Calculated properties

compound & theory & remark & minimum energy thermochemically required for the reaction at 0 K [eV] \\
\hline
gas-phase dissociative electron attachment e⁻ + ZnCl(OiPr) → ZnCl⁻ + OiPr & ωB97M-V//ωB97X-D3(BJ) & not checked against measurements & 1.42 \\